First-principles data

Calculations on the (110) facet of AgAl2 (Fm-3m) with r²SCAN yield a work function Φ of 4.6 eV.
Calculations on TlCo2O4 (P2_1/m) with r²SCAN yield a mean atomic volume of 13 Å3/atom.
With r²SCAN, we obtain for Ba3MgO4 (R-3c) a compression modulus of 75 GPa.
With r²SCAN, we obtain for MnScN2 (C2/m) a mass density of 5.03 g/cm3 and a cohesive energy Ec of 5.55 eV/atom.
With r2SCAN+rVV10, we obtain for SrRuSb (P4/nmm) a net magnetization of 0.0 Bohr magnetons per atom.
With r2SCAN+U, we obtain for Li9NiCo5Si5O20 (Pc) a compression modulus of 101 GPa.
Calculations on Co21Ge2B6 (Fm-3m) with r²SCAN yield a mass density of 8.59 g/cm3, an E_compound − E_competing phases of 27 meV atom⁻¹, a cohesive energy Ec of 5.08 eV/atom and an electronic DOS g(EF) of 0.78 per eV per atom.
With r2SCAN+rVV10, we obtain for the (100) surface of GeSeS (P21/c) a surface formation energy of 0.1 J/m².